ScAlN2 [P3m1] (-4.5% biaxial strain in the (0001) plane, other dimensions held) was studied in LAK, where its hole effective mass mh* harmonically averaged over directions equals 1.684 mₑ, its elastic strain energy equals 71.40 meV per atom and its mean in-plane stress (negative in compression) equals -21.22 GPa.
When unstrained C (diamond, Fd-3m) is measured, the hole mass is 0.75 m_e (300 K, density-of-states). Within GGA-PBE, cubic diamond (C) (+0.8% uniaxial strain along [001]) is found to have a hole effective mass mh* harmonically averaged over directions of 0.344 mₑ.
When unstrained SiC (3C, F-43m) is measured, the hole mass is 0.45 m_e. Within DFT-LDA, zinc-blende SiC (+2% uniaxial strain along [110], other dimensions held) is found to have a hole effective mass mh* harmonically averaged over directions of 0.513 mₑ, an elastic strain energy of 6.472 meV per atom and a uniaxial stress (tension positive) of 10.10 GPa.
Within GGA-PBE, InGaN2 [P3m1] (-1.2% biaxial strain in the (0001) plane) is found to have a hole effective mass mh* harmonically averaged over directions of 0.167 mₑ.
InAlN2 [R3m] (-3% biaxial strain in the (0001) plane) was studied in GGA-PBE, where its hole effective mass mh* harmonically averaged over directions equals 0.348 mₑ.
Within GFN1-xTB (tight binding), B3N2P [I-4m2] (remark: doubtful) is found to have a hole effective mass mh* harmonically averaged over directions of 0.466 mₑ.
Measurements on unstrained CdTe (F-43m) find a hole mass of 0.72 m_e. zinc-blende CdTe (+1.5% biaxial strain in the (001) plane) was studied in RPBE, where its hole effective mass mh* harmonically averaged over directions equals 0.155 mₑ.
TiCoAs [F-43m] (on the lattice of TiCoSb) was studied in DFT-LDA (remark: doubtful), where its hole effective mass mh* harmonically averaged over directions equals 0.685 mₑ.